Computed values

We ran r2SCAN on a tin atom occupying a gallium lattice site (Sn_Ga) in GaCoRhNb (#216) (1 of 8 replaced) and found that its substitutional energy is 0.8 eV.

When a titanium atom occupying a palladium lattice site (Ti_Pd) in MnP-type palladium monosilicide (#62) (1 of 16 replaced) is calculated with HSE06, the electronic DOS in a window of about ±0.4 eV centered on the Fermi energy is 0.262 states/eV per atom.